Simulation summary

DFT-PBEsol gives a W atom occupying a Mo lattice site (W_Mo) (site 1 of 2) in hexagonal MoN (molybdenum mononitride) (space group P6₃/mmc, #194) (W doping level: 6.25%) an electronic density of states near the Fermi level (within about 0.4 eV) of 0.401 states/eV per atom.